Simulation summary

r2SCAN+rVV10 run on MgZn3O4 [P3m1], (11-20) surface, 6.6 Å film finished: surface energy = 1.41 J/m2
PET-OMat-S (machine-learned potential) run on ThOs2Si2 [I4/mmm], (100) surface, 4.2 Å film finished: surface energy = 2.14 J/m2
PBE+D4 run on GaN, (101̄0) surface, slab thickness = 8.3 Å (remark: doubtful: it includes the strain energy of another functional's geometry) finished: surface energy = 2.10 J/m2
PBEsol run on HP3-SiS₂, (110) surface, slab thickness = 8.0 Å (remark: doubtful: it includes the strain energy of another functional's geometry) finished: surface energy = 0.76 J/m2
PBE run on rhombohedral InNbSi₂ [R3m], (112̄0) surface, slab thickness = 6.9 Å (remark: doubtful: it includes the strain energy of another functional's geometry) finished: surface energy = 0.93 J/m2
PET-OMat-S (machine-learned potential) run on tetragonal Zr₃CN₂ [I4/mmm], (001) surface, slab thickness = 7.0 Å finished: surface energy = 1.02 J/m2
LDA run on cubic Ba [Fm3̄m], (111) surface, slab thickness = 7.1 Å finished: surface energy = 0.39 J/m2
PBEsol run on orthorhombic Co₂NiSi₆ [Immm], (110) surface, slab thickness = 9.2 Å (remark: doubtful: it includes the strain energy of another functional's geometry) finished: surface energy = 1.62 J/m2
PBEsol run on rocksalt ScN, (001) surface, slab thickness = 4.5 Å (remark: doubtful: it includes the strain energy of another functional's geometry) finished: surface energy = 1.38 J/m2
PBE+D3 run on orthorhombic CsKTe₃ [Cmc2₁], (110) surface, slab thickness = 20.8 Å (remark: doubtful: it includes the strain energy of another functional's geometry) finished: surface energy = 0.26 J/m2
r2SCAN run on tetragonal LaRhSi₃ [I4mm], (100) surface, slab thickness = 4.2 Å (remark: doubtful: it includes the strain energy of another functional's geometry) finished: surface energy = 1.26 J/m2
r2SCAN+rVV10 run on tetragonal LaPd₂Sb₂ [P4/nmm], (100) surface, slab thickness = 7.1 Å (remark: doubtful: it includes the strain energy of another functional's geometry) finished: surface energy = 1.04 J/m2
EAM (force field) run on cubic FeW₃ [Fm3̄m], (110) surface, slab thickness = 6.5 Å finished: surface energy = 2.47 J/m2
PET-OMat-S+D3(BJ) (machine-learned potential) run on rhombohedral Be₃ZnS₂Te₂ [R3m], (112̄0) surface, slab thickness = 3.8 Å finished: surface energy = 0.50 J/m2
r2SCAN run on Y₂C electride [R3̄m], (112̄0) surface, slab thickness = 5.4 Å (remark: doubtful: it includes the strain energy of another functional's geometry) finished: surface energy = 1.51 J/m2
EAM (force field) run on monoclinic NiAl₃ [C2/m], (010) surface, slab thickness = 5.6 Å finished: surface energy = 1.38 J/m2
PW91 run on orthorhombic Al₃P₂As [Imm2], (010) surface, slab thickness = 11.7 Å (remark: doubtful: it includes the strain energy of another functional's geometry) finished: surface energy = 0.94 J/m2
r2SCAN run on orthorhombic Ta₅NbC₃N₃ [Amm2], (010) surface, slab thickness = 4.5 Å finished: surface energy = 3.53 J/m2
revTPSS run on LiBaBi [P-62m], (10-10) surface, 14.5 Å film (remark: doubtful: it includes the strain energy of another functional's geometry) finished: surface energy = 0.58 J/m2
PBE run on tetragonal SrFe₂As₂ [I4/mmm], (101) surface, slab thickness = 3.8 Å (remark: doubtful) finished: surface energy = 1.11 J/m2
PBE run on TiTaRu2 [P4/mmm], (110) surface, 8.7 Å film (remark: doubtful: it includes the strain energy of another functional's geometry) finished: surface energy = 2.20 J/m2
PBEsol run on rhombohedral AlInO₃ [R3c], (112̄0) surface, slab thickness = 5.2 Å finished: surface energy = 1.28 J/m2
PBEsol run on rhombohedral Hf₃ZrN₄ [R3̄m], (112̄0) surface, slab thickness = 4.8 Å finished: surface energy = 3.08 J/m2
PBEsol run on cubic SrHg [Pm3̄m], (110) surface, slab thickness = 5.7 Å (remark: doubtful: it includes the strain energy of another functional's geometry) finished: surface energy = 0.55 J/m2
MACE-MPA-0 (machine-learned potential) run on monoclinic Al₄PAsSb₂ [Cm], (010) surface, slab thickness = 4.1 Å finished: surface energy = 0.49 J/m2
PET-OMAD-S+D3(BJ) (machine-learned potential) run on Zn3SSe2 [Cmc21], (100) surface, 5.9 Å film finished: surface energy = 0.66 J/m2
PBEsol run on hexagonal MoRu₃ [P6₃/mmc], (0001) surface, slab thickness = 8.6 Å (remark: doubtful: it includes the strain energy of another functional's geometry) finished: surface energy = 2.77 J/m2
RPBE run on B27 TiSi, (100) surface, slab thickness = 16.3 Å (remark: doubtful: it includes the strain energy of another functional's geometry) finished: surface energy = 2.17 J/m2
PBEsol+D3(BJ) run on MgHg2STe2 [P3m1], (11-20) surface, 8.9 Å film (remark: doubtful: it includes the strain energy of another functional's geometry) finished: surface energy = 0.46 J/m2
PBE run on rock-salt ZnO [Fm-3m], (110) surface, 7.5 Å film (remark: doubtful: it includes the strain energy of another functional's geometry) finished: surface energy = 1.37 J/m2
PBEsol run on RuNi2Cu2 [C2/m], (001) surface, 4.1 Å film finished: surface energy = 2.15 J/m2
r2SCAN run on monoclinic Ta₃NbC₄ [C2/m], (010) surface, slab thickness = 4.7 Å finished: surface energy = 3.53 J/m2